Simulation summary

Q: What does HSE06 (partly with r²SCAN force constants) + T-matrix and Boltzmann transport give for a substitutional Zn dopant (Zn_C) in diamond (C) (defects of charge -2 at 1 × 10²⁰ cm⁻³, no scattering by free electrons or holes) (remark: the same calculation in r2SCAN missed its lab check on dopants that give free carriers; from a small supercell, whose images affect the defect strongly)?
A: The 200 K lattice thermal conductivity is 1040 W/(m·K), the 400 K lattice thermal conductivity is 533 W/(m·K) and the 600 K lattice thermal conductivity is 459 W/(m·K).

Q: What does HSE06 (partly with r²SCAN force constants) + T-matrix and Boltzmann transport give for substitutional Cd on the In site (Cd_In) in zinc blende InP (defects of charge -1 at 1 × 10²⁰ cm⁻³, no scattering by free electrons or holes) (remark: the same calculation in r2SCAN missed its lab check on dopants that give free carriers; the defect's scattering is probably a little low)?
A: The 200 K lattice thermal conductivity is 75.0 W/(m·K), the 400 K lattice thermal conductivity is 36.6 W/(m·K) and the 600 K lattice thermal conductivity is 23.1 W/(m·K).

Q: What does HSE06 (partly with r²SCAN force constants) + T-matrix and Boltzmann transport give for substitutional Y on the Ga site (Y_Ga) in rhombohedral GaInO4Zn (space group R3m, #160) (ordered structural model, uncharged defects at 1 × 10²⁶ m⁻³, orientation-averaged) (remark: the same calculation in r2SCAN missed its lab check; the real, disordered material conducts heat much less well)?
A: The 200 K lattice thermal conductivity is 38.7 W/(m·K), the 400 K lattice thermal conductivity is 16.5 W/(m·K) and the 600 K lattice thermal conductivity is 10.5 W/(m·K).

Q: What does r²SCAN + T-matrix and Boltzmann transport give for substitutional Mg on the Ge site (Mg_Ge) in zinc blende GeSi (ordered configuration, charge state 0, spin S = 2/2, n_def = 1 × 10²⁰ cm⁻³) (remark: this method missed its lab check; leaves out scattering by the defect's spin or reorientation; the change in the bonds probably reaches beyond the atoms calculated; rough, as its electronic state depends on the k-points; the real, disordered material conducts heat much less well; sensitive to a small gap between the defect's levels)?
A: The 200 K lattice thermal conductivity is 58.1 W/(m·K), the 400 K lattice thermal conductivity is 35.7 W/(m·K) and the 600 K lattice thermal conductivity is 27.5 W/(m·K).

Q: What does HSE06 (partly with r²SCAN force constants) + T-matrix and Boltzmann transport give for substitutional Li on the Ga site (Li_Ga) in zinc blende AsGa (space group F-43m, #216) (defects of charge -2 at 1 × 10²⁰ cm⁻³, no scattering by free electrons or holes) (remark: the same calculation in r2SCAN missed its lab check on dopants that give free carriers; the defect's scattering is probably a little low; the change in the bonds probably reaches beyond the atoms calculated; from a small supercell, whose images affect the defect strongly)?
A: The 200 K lattice thermal conductivity is 34.7 W/(m·K), the 400 K lattice thermal conductivity is 20.4 W/(m·K) and the 600 K lattice thermal conductivity is 14.6 W/(m·K).

Task: estimate the HSE06 (partly with r²SCAN force constants) + T-matrix and Boltzmann transport result for H in an interstitial position (H_i) in wurtzite GaN (defects of charge -1 at 1×10²⁰ cm⁻³, no scattering by free electrons or holes, mean over crystal directions) (remark: the same calculation in r2SCAN missed its lab check on dopants that give free carriers; the defect's scattering is probably a little low).
Answer: 200 K lattice thermal conductivity 240 W/(m·K), 400 K lattice thermal conductivity 120 W/(m·K) and 600 K lattice thermal conductivity 81.7 W/(m·K)

Q: What does PBEsol (partly with r²SCAN force constants) + T-matrix and Boltzmann transport give for a vacancy on the N sublattice of cubic BN (defects of charge +1 at 1 × 10²⁰ cm⁻³, no scattering by free electrons or holes) (remark: the same calculation in r2SCAN missed its lab check on dopants that give free carriers; the defect's scattering is probably a little low; from a small supercell, whose images affect the defect strongly; a lower structure may have been missed; this charge state may not be the stable one)?
A: The 200 K lattice thermal conductivity is 810 W/(m·K), the 400 K lattice thermal conductivity is 328 W/(m·K) and the 600 K lattice thermal conductivity is 260 W/(m·K).

Task: estimate the r²SCAN + T-matrix and Boltzmann transport result for N in an interstitial position (N_i) in periclase (MgO) (defects of charge -1 at 1 × 10²⁰ cm⁻³, no scattering by free electrons or holes) (remark: this method missed its lab check on dopants that give free carriers; the defect's scattering is probably a little low; rough, as an atom is too loosely held to be harmonic).
Answer: 200 K lattice thermal conductivity 46.5 W/(m·K), 400 K lattice thermal conductivity 27.9 W/(m·K) and 600 K lattice thermal conductivity 19.2 W/(m·K)

Q: What does r²SCAN + T-matrix and Boltzmann transport give for Fe in an interstitial position (Fe_i) in baddeleyite-type HfO2 (q = +3, S = 3/2, n_def = 1×10²⁰ cm⁻³, without phonon–carrier scattering, orientational average) (remark: this method missed its lab check on dopants that give free carriers; the defect's scattering is probably a little low; leaves out scattering by the defect's spin or reorientation; the host's anharmonic force constants fit less well than usual)?
A: The 200 K lattice thermal conductivity is 14.7 W/(m·K), the 400 K lattice thermal conductivity is 7.95 W/(m·K) and the 600 K lattice thermal conductivity is 5.64 W/(m·K).

Q: What does HSE06 (partly with r²SCAN force constants) + T-matrix and Boltzmann transport give for substitutional F on the C site (F_C) in 4H-CSi (4H phase, F displaced from the C h site on relaxation, +1 charge state, 1×10²⁰ defects per cm³, without scattering by free carriers, isotropic average) (remark: the same calculation in r2SCAN missed its lab check on dopants that give free carriers; the defect's scattering is probably a little low; from a small supercell, whose images affect the defect strongly)?
A: The 200 K lattice thermal conductivity is 265 W/(m·K), the 400 K lattice thermal conductivity is 127 W/(m·K) and the 600 K lattice thermal conductivity is 89.3 W/(m·K).

Task: estimate the HSE06 (partly with r²SCAN force constants) + T-matrix and Boltzmann transport result for substitutional B on the In site (B_In) in zinc blende AsIn (space group F-43m, #216) (charge state 0, 1×10²⁰ defects per cm³) (remark: the same calculation in r2SCAN missed its lab check).
Answer: 200 K lattice thermal conductivity 23.9 W/(m·K), 400 K lattice thermal conductivity 13.2 W/(m·K) and 600 K lattice thermal conductivity 8.91 W/(m·K)

Task: estimate the HSE06 (partly with r²SCAN force constants) + T-matrix and Boltzmann transport result for substitutional Ga on the Al site (Ga_Al) in zinc blende AlAs (charge state 0, 1×10²⁰ defects per cm³) (remark: the same calculation in r2SCAN missed its lab check).
Answer: 200 K lattice thermal conductivity 86.7 W/(m·K), 400 K lattice thermal conductivity 46.0 W/(m·K) and 600 K lattice thermal conductivity 30.9 W/(m·K)

Q: What does r²SCAN + T-matrix and Boltzmann transport give for substitutional B on the Sb site (B_Sb) in zinc blende GaSb (space group F-43m, #216) (defects of charge -2 at 1 × 10²⁰ cm⁻³, no scattering by free electrons or holes) (remark: this method missed its lab check on dopants that give free carriers; the defect's scattering is probably a little low)?
A: The 200 K lattice thermal conductivity is 30.9 W/(m·K), the 400 K lattice thermal conductivity is 17.5 W/(m·K) and the 600 K lattice thermal conductivity is 11.9 W/(m·K).

Q: What does r²SCAN + T-matrix and Boltzmann transport give for Ge on Al's site in α-Al2O3 (space group R-3c) (charge -3, Ge relaxed off the site, no free-carrier scattering, 1e20 defects/cm³, averaged over directions) (remark: this method missed its lab check on dopants that give free carriers; the defect's scattering is probably a little low; may not be converged in the phonon mesh)?
A: The 200 K lattice thermal conductivity is 33.2 W/(m·K), the 400 K lattice thermal conductivity is 17.8 W/(m·K) and the 600 K lattice thermal conductivity is 12.9 W/(m·K).

Q: What does HSE06 (partly with r²SCAN force constants) + T-matrix and Boltzmann transport give for substitutional N on the O site (N_O) in beta-Ga2O3 (space group C2/m, #12) (O site with CN = 3 (two neighbors are tetrahedral Ga), charge state -1, carrier scattering omitted, defect density 1E20/cm3, direction-averaged) (remark: the same calculation in r2SCAN missed its lab check on dopants that give free carriers; the defect's scattering is probably a little low)?
A: The 200 K lattice thermal conductivity is 26.0 W/(m·K), the 400 K lattice thermal conductivity is 11.4 W/(m·K) and the 600 K lattice thermal conductivity is 7.42 W/(m·K).

Q: What does r²SCAN + T-matrix and Boltzmann transport give for a substitutional Zr dopant (Zr_Ge) in diamond-cubic Ge (space group Fd-3m, #227) (neutral, Zr relaxed off-center, defect concentration 1 × 10²⁰ cm⁻³) (remark: this method missed its lab check)?
A: The 200 K lattice thermal conductivity is 38.2 W/(m·K), the 400 K lattice thermal conductivity is 23.2 W/(m·K) and the 600 K lattice thermal conductivity is 17.0 W/(m·K).